Calculated properties

Cs₂RbCrO₄ [C2, no. 5] was studied in r2SCAN+U, where its density of states effective mass for electrons equals 8.4 mₑ, its Nc at 300 K equals 6.1e+20 cm⁻³, its splitting between the lowest CB and the next like-spin CB equals 0.85 eV, its energy distance to the bottom of the conduction band of opposite spin equals 0.83 eV, its mh equals 8.1 mₑ and its hole density-of-states effective mass equals 4.1 mₑ.
Within r2SCAN, V2MoFe [P4/mmm] is found to have an enthalpy of formation of -0.08 eV atom⁻¹.
Within HSE06, NaSeF₅ [Pnma, no. 62] is found to have a theoretical direct band gap of 7.00 eV and a theoretical band-gap energy (incl. SOC) of 6.95 eV.
Within r2SCAN, KCm2F8 [C2/m] is found to have an enthalpy of formation of -3.74 eV atom⁻¹.
CeAc₂CrO₆ [Fm3̄m, no. 225] was studied in r2SCAN+U, where its electric field gradient Vzz at Cr equals 0.01 ×10²¹ V/m², its electric field gradient Vzz at Ac equals 0.02 ×10²¹ V/m², its electric field gradient Vzz at O equals -2.30 ×10²¹ V/m², its EFG asymmetry parameter η at the O site equals 0.02, its absolute value of eQV_zz/h at the oxygen nucleus equals 1.42 MHz and its highest NQR transition frequency for O equals 0.427 MHz.
Na₂HgZnF₈ [P1̄, no. 2] was studied in r2SCAN shifted to the HSE06 gap, where its refractive index at 589 nm in a direction 45° from the a axis equals 1.48, its refractive index at 27° from [001] at a wavelength of 589 nm equals 1.95 and its real part of the refractive index at 589 nm with the electric field 42° off the b axis equals 2.90.
Within r2SCAN, PdAuBi [Cmcm, no. 63] is found to have a 4d-projected electron count per Pd site in the occupied bands of 9.4, a centroid of the occupied Pd 4d PDOS (EF = 0) of -2.93 eV, a 5d-projected electron count per Au site in the occupied bands of 9.7, a centroid of the occupied Au 5d PDOS (EF = 0) of -4.13 eV, a 6s-projected electron count per Bi site in the occupied bands of 1.9 and a centroid of the occupied Bi 6s PDOS (EF = 0) of -10.83 eV.
Within r2SCAN, NaAgC₂ [P4/mmm, no. 123] is found to have an energy separation ΔE to the next valence band of 2.47 eV.